Calculated properties

Q: What does scalar-relativistic r2SCAN give for the isolated neutral Re–Os diatomic system (lowest-energy electronic solution found)?
A: The highest occupied orbital energy (0.45 Å apart) is -3.62 eV, the highest occupied orbital energy (0.5 Å apart) is -3.01 eV, the highest occupied orbital energy (0.6 Å apart) is -4.10 eV, the highest occupied orbital energy (0.7 Å apart) is -4.52 eV, the highest occupied orbital energy (0.8 Å apart) is -4.67 eV and the highest occupied orbital energy (0.9 Å apart) is -4.82 eV.

Task: estimate the scalar-relativistic r2SCAN result for the isolated neutral Lu–Hg diatomic system (lowest-energy electronic solution found).
Answer: highest occupied orbital energy (0.45 Å apart) -3.64 eV, highest occupied orbital energy (0.5 Å apart) -2.79 eV, highest occupied orbital energy (0.6 Å apart) -3.91 eV, highest occupied orbital energy (0.7 Å apart) -3.91 eV, highest occupied orbital energy (0.8 Å apart) -3.92 eV and highest occupied orbital energy (0.9 Å apart) -3.82 eV